Calculated properties

* rubidium bromide [Pm3̄m, No. 221], +1% (001) biaxial strain: GW (G0W0@PBE) computed band gap 6.77 eV; vs measured: unstrained RbBr (rocksalt, Fm-3m): band gap = 7.4 eV
* AuCuSn₂ [P3̄m1, No. 164], +2.4% uniaxial strain parallel to [0001]: PBEsol+SOC computed band gap 0.00 eV
* Ti₂SiGe [C2/m, No. 12]: r²SCAN V/N 15.2 A^3/atom
* Si8C7Ge [Pm], -0.75% uniaxial strain along [010]: PET-OMAD-S (machine-learned potential) V/N 11.3 A^3/atom
* Al5BN6 [R3], -0.5% biaxial strain in the (0001) plane: PBEsol a 5.218 Å, c lattice constant 14.56 Å, ρ 3.333 g/cm³, mean NN distance 1.756 Å, minimum distance from Al to its nearest neighbors 1.824 Å, longest Al–neighbour distance in the first coordination sphere 1.933 Å
* Cd₅ZnSSe₅ [Pm, No. 6]: PET-OMat-S (machine-learned potential) V/N 28.1 A^3/atom
* VOBr, sheet, -0.75% biaxial strain in its plane: BLYP magnetic moment 0.67 μB per atom
* tungsten triselenide [C2/m, No. 12]: PBEsol ΔEf -0.07 eV atom⁻¹